AgAuCl₄ in C2/c, no. 15, p-type conduction by HSE06+SOC → thermoelectric power at 600 K and a carrier density of 1e+18 cm⁻³ 724 μV K⁻¹, thermoelectric power at 600 K and a carrier density of 1e+19 cm⁻³ 526 μV K⁻¹, thermoelectric power at 600 K and a carrier density of 1e+20 cm⁻³ 332 μV K⁻¹, thermoelectric power at 600 K and a carrier density of 1e+21 cm⁻³ 160 μV K⁻¹
Ca₂Si₅N₈ in Cc, no. 9, p-type conduction by HSE06+SOC → thermoelectric power at 600 K and a carrier density of 1e+18 cm⁻³ 750 μV K⁻¹, thermoelectric power at 600 K and a carrier density of 1e+19 cm⁻³ 551 μV K⁻¹, thermoelectric power at 600 K and a carrier density of 1e+20 cm⁻³ 353 μV K⁻¹, thermoelectric power at 600 K and a carrier density of 1e+21 cm⁻³ 154 μV K⁻¹
SnGeO4 in Cmmm, holes by r²SCAN+SOC → thermoelectric power at 600 K and a carrier density of 1e+18 cm⁻³ 636 μV K⁻¹, thermoelectric power at 600 K and a carrier density of 1e+19 cm⁻³ 438 μV K⁻¹, thermoelectric power at 600 K and a carrier density of 1e+20 cm⁻³ 246 μV K⁻¹, thermoelectric power at 600 K and a carrier density of 1e+21 cm⁻³ 94 μV K⁻¹
HfTi₂O₆ in C2/m, no. 12, p-type conduction by r²SCAN+SOC → thermoelectric power at 600 K and a carrier density of 1e+18 cm⁻³ 825 μV K⁻¹, thermoelectric power at 600 K and a carrier density of 1e+19 cm⁻³ 627 μV K⁻¹, thermoelectric power at 600 K and a carrier density of 1e+20 cm⁻³ 431 μV K⁻¹, thermoelectric power at 600 K and a carrier density of 1e+21 cm⁻³ 248 μV K⁻¹
AgScHfS4 in Imma, holes by r²SCAN+SOC (remark: The undoped crystal's own electrons and holes change the coefficient by 10 μV/K or more up to 10¹⁸ per cm³ at 900 K, and the second set's often at heavier doping and lower temperature too. Those values hang on the gap, and on giving electrons and holes the same relaxation time. r2SCAN usually makes a gap too narrow. HSE06 gives these bands a gap of 1.55 eV) → thermoelectric power at 600 K and a carrier density of 1e+18 cm⁻³ 615 μV K⁻¹, thermoelectric power at 600 K and a carrier density of 1e+19 cm⁻³ 419 μV K⁻¹, thermoelectric power at 600 K and a carrier density of 1e+20 cm⁻³ 240 μV K⁻¹, thermoelectric power at 600 K and a carrier density of 1e+21 cm⁻³ 101 μV K⁻¹
CuAu-I ordered InGaAs₂, p-type conduction by r²SCAN+SOC (remark: The undoped crystal's own electrons and holes change the coefficient by 10 μV/K or more up to 10¹⁸ per cm³ at 600 K and up to 10¹⁹ at 900 K, and the second set's often at heavier doping and lower temperature too. Those values, of which some even have their sign reversed, hang on the gap, and on giving electrons and holes the same relaxation time. r2SCAN usually makes a gap too narrow. HSE06 gives these bands a gap of 0.59 eV) → thermoelectric power at 600 K and a carrier density of 1e+18 cm⁻³ 215 μV K⁻¹, thermoelectric power at 600 K and a carrier density of 1e+19 cm⁻³ 342 μV K⁻¹, thermoelectric power at 600 K and a carrier density of 1e+20 cm⁻³ 181 μV K⁻¹, thermoelectric power at 600 K and a carrier density of 1e+21 cm⁻³ 74 μV K⁻¹
SnO in Pmn2₁, no. 31, p-type conduction by r²SCAN+SOC → thermoelectric power at 600 K and a carrier density of 1e+18 cm⁻³ 628 μV K⁻¹, thermoelectric power at 600 K and a carrier density of 1e+19 cm⁻³ 430 μV K⁻¹, thermoelectric power at 600 K and a carrier density of 1e+20 cm⁻³ 236 μV K⁻¹, thermoelectric power at 600 K and a carrier density of 1e+21 cm⁻³ 83 μV K⁻¹
Tl₃TaS₄ in I4̄3m, no. 217, p-type conduction by r²SCAN+SOC → thermoelectric power at 600 K and a carrier density of 1e+18 cm⁻³ 753 μV K⁻¹, thermoelectric power at 600 K and a carrier density of 1e+19 cm⁻³ 555 μV K⁻¹, thermoelectric power at 600 K and a carrier density of 1e+20 cm⁻³ 357 μV K⁻¹, thermoelectric power at 600 K and a carrier density of 1e+21 cm⁻³ 165 μV K⁻¹